PBE+D3(BJ) gives Sn substituting for Ga (next to 3 As and 1 Sb) in In2Ga2As3Sb [R3m] (12.5% Sn) a near-Fermi-level density of states (DOS, window half-width ≈ 0.4 eV) of 0.097 states/eV per atom. WC predicts that Cd substituting for Ag (site 5 of 5) in AuAg12In3 [Pmmm] (4.17% Cd) has a near-Fermi-level density of states (DOS, window half-width ≈ 0.4 eV) of 0.291 states/eV per atom. r2SCAN gives anti-CdI2-type tantalum hemicarbide a near-Fermi-level density of states (DOS, window half-width ≈ 0.4 eV) of 0.231 states/eV per atom. PBE gives substitutional S on the C site (site 2 of 3) in WTi4C5 [R-3m, No. 166] (20% S) a near-Fermi-level density of states (DOS, window half-width ≈ 0.4 eV) of 0.451 states/eV per atom. vdW-DF-C09 gives TiTa3Al2C2 [P3m1, No. 156] a near-Fermi-level density of states (DOS, window half-width ≈ 0.4 eV) of 0.329 states/eV per atom. PBE gives VCo2NiSi2 [P2_1/m, No. 11] a near-Fermi-level density of states (DOS, window half-width ≈ 0.4 eV) of 0.861 states/eV per atom. MS2 predicts that MnCuIn4 [I422, No. 97] (remark: not the ground state) has a near-Fermi-level density of states (DOS, window half-width ≈ 0.4 eV) of 0.566 states/eV per atom, a spin polarisation near the Fermi level of -28.08 % and a largest atomic spin magnetic moment of 3.238 μ_B. PBE+D3 gives SrLi [Pm-3m, No. 221] a near-Fermi-level density of states (DOS, window half-width ≈ 0.4 eV) of 0.962 states/eV per atom, a ħω_p (directional average) of 4.616 eV, a product of resistivity and electron mean free path, averaged over directions of 12.77 10⁻¹⁶ Ω m² and a ΔE_mix vs. Im-3m Sr and Im-3m Li of -31.04 meV atom⁻¹. PBEsol gives Hf5C2N3 [C2/m, No. 12] a near-Fermi-level density of states (DOS, window half-width ≈ 0.4 eV) of 0.222 states/eV per atom. PBEsol predicts that SrCaPd2In [Cc, No. 9] has a near-Fermi-level density of states (DOS, window half-width ≈ 0.4 eV) of 0.452 states/eV per atom and a formation energy referenced to the C2/c phases of Sr2Pd2In and Ca2Pd2In of 7.053 meV atom⁻¹. PBE predicts that a 2D sheet of hafnium ditelluride has a near-Fermi-level density of states (DOS, window half-width ≈ 0.4 eV) of 0.222 states/eV per atom. PBE+D3(BJ) predicts that I substituting for S in 3R-Ta2CS2 [R-3m] (1 in 14) has a near-Fermi-level density of states (DOS, window half-width ≈ 0.4 eV) of 0.265 states/eV per atom.